First-principles data

With r2SCAN meta-GGA, we obtain for rhombohedral Mg2BiI [R-3m] a mean electron mass of 0.37 electron masses.

With r2SCAN meta-GGA, we obtain for LaAcBr6 [P-6] an electronic permittivity by r2SCAN of 3.97.

With r2SCAN meta-GGA, we obtain for tetragonal Mg2Rh5GeB2 [P4/mbm] a net moment of 0.00 μB per atom.

Calculations on tetragonal In3SbTe [I4_1md] (non-spin-polarized) with r2SCAN+rVV10 yield an energy of formation of -0.17 eV per atom.

Calculations on triclinic Hg5Sn2F12 [P-1] with HSE06 hybrid DFT yield a theoretical band gap of 2.64 eV.

With PBEsol, Reuss's bound at 300 K, we obtain for orthorhombic BaTa2O6 [Pbam] a Reuss bulk modulus at 300 K by PBEsol of 115.4 GPa.

With r2SCAN meta-GGA, we obtain for tetragonal Pa3Ir [I-42m] a density of 15.96 g/cm³, an energy above competing phases of 34 meV/atom, a cohesive energy of 7.01 eV/atom and a states at Fermi level of 1.54 per eV per atom.

With HSE06 hybrid DFT, we obtain for rhombohedral RbSbTe2 [R-3m] a theoretical band gap of 1.13 eV.

Calculations on trigonal CaThF6 [P321] with HSE06 hybrid DFT yield an energy of formation of -4.15 eV per atom.

With r2SCAN meta-GGA, we obtain for monoclinic Na3Sc7S12 [C2/m] an energy of formation of -2.08 eV per atom.

With r2SCAN meta-GGA, we obtain for orthorhombic PdAu2O4 [Cmmm] an energy above competing phases of 42 meV/atom.

With rev-vdW-DF2, we obtain for tetragonal BaSr2Bi4I2 [I4/mmm] a net moment of 0.00 μB per atom.

Calculations on orthorhombic ZnBe2Br6 [Pmm2] with r2SCAN+rVV10 yield a density of 4.10 g/cm³, an energy above competing phases of 19 meV/atom and a cohesive energy of 3.10 eV/atom.

Calculations on cubic BaDyS2 [Fd-3m] with DFT (PBEsol) (remark: 4f moments left out) yield a net moment of 0.00 μB per atom.

With r2SCAN meta-GGA, we obtain for ThZrCo2Ge4 [Immm] an energy above competing phases of -27 meV/atom and a states at Fermi level of 0.42 per eV per atom.

Calculations on trigonal Li2PdSn2 [P-3m1] (wavelength: 633, thickness: 10) with DFT (PBEsol) yield a yellowness b* of 7, a chroma C* of 12, a share of sunlight that a flat surface absorbs of 36 %, a transmittance of daylight through a film 10 nm thick of 48 %, a width of the hyperbolic range of photon energy of 0.00 eV and a contrast of the reflectance between polarisations at 633 nm of 0 points.

With r2SCAN meta-GGA, we obtain for rhombohedral K2HfAs2O6 [R-3m] a volume of 15.6 Å³ per atom.

With HSE06 hybrid DFT, we obtain for tetragonal K2Pd(CN)4 [I4_1/amd] a net moment of 0.00 μB per atom.

With r2SCAN meta-GGA, we obtain for Zr3As2 [Pnma] a net moment of 0.00 μB per atom.

With r2SCAN meta-GGA, we obtain for orthorhombic Gd2UO6 [Immm] a density of 9.29 g/cm³, an energy above competing phases of -59 meV/atom and a cohesive energy of 7.07 eV/atom.

Calculations on rhombohedral Li9Zn2Si4 [R3m] with r2SCAN+rVV10 yield an energy of formation of -0.27 eV per atom.

Calculations on orthorhombic GdScIr2H4 [Amm2] (element: H) with a learned potential, harmonic, on a structure that the potential relaxed and DFT didn't yield a lowest optical phonon at Γ (negative if imaginary) by a learned potential of 106 cm⁻¹, a highest phonon at Γ without the LO shift by a learned potential of 1880 cm⁻¹, a lowest phonon among the waves that double the cell (negative if imaginary) by a learned potential of 39 cm⁻¹, a most imaginary phonon (negative, or 0 if there is none) by a learned potential of 0 cm⁻¹, a top of the phonon spectrum by a learned potential of 1883 cm⁻¹ and a mean phonon frequency by a learned potential of 681 cm⁻¹.

Calculations on monoclinic Ca(ClO2)2 [C2/m] with HSE06 hybrid DFT yield a theoretical least direct gap of 4.27 eV.

With r2SCAN with independent particles and HSE06's gap, where absorption reaches 1 per μm, we obtain for Wadsley–Roth Nb9O21(PO4) [I-4] (remark: by direct transitions alone, 0.57 eV above the indirect gap) a photon energy at which absorption reaches 1 per μm of 4.26 eV.